First-principles data

Ni(NO)/NiAl(100) (Al-terminated); rev-vdW-DF2 (remark: some starts fell apart, so it may be short-lived); shortest bond from adsorbate Ni to surface Al 2.36 Å; shortest bond from adsorbate Ni to surface Ni 2.66 Å; Ni-N bond length within the adsorbate 1.66 Å; N-O bond length within the adsorbate 1.17 Å